LaPtGa2 (Cmmm) | r²SCAN | a-axis length 4.300 Å | unit-cell parameter b 18.35 Å | cell length c 4.317 Å | ρ_calc 9.229 g/cm3 | mean nearest-neighbor separation 2.709 Å | d_min(Pt–first shell) 2.489 Å
Co3Ni (P-6m2), ε_biax = +1% in the (0001) plane | PBEsol | a-axis length 2.487 Å | cell length c 7.926 Å | ρ_calc 9.212 g/cm3 | mean nearest-neighbor separation 2.444 Å | d_min(Ni–first shell) 2.454 Å | longest Ni–neighbour distance in the first coordination sphere 2.487 Å
krypton (Im-3m), at 1.5 GPa | HSE06+D3 | a-axis length 4.330 Å | ρ_calc 3.429 g/cm3 | mean nearest-neighbor separation 3.750 Å | Kr-site bond length averaged over the 8 nearest neighbours 3.750 Å; vs lab value: Kr (solid, Fm-3m) at ambient pressure: density = 3000 kg/m³ (solid at low temperature)
SnGe4Se3Te2 (I4mm), ε_biax = +2% in the (110) plane | r²SCAN | a-axis length 4.187 Å | cell length c 30.70 Å | ρ_calc 5.563 g/cm3 | mean nearest-neighbor separation 2.680 Å | d_min(Ge–first shell) 2.539 Å | longest Ge–neighbour distance in the first coordination sphere 3.492 Å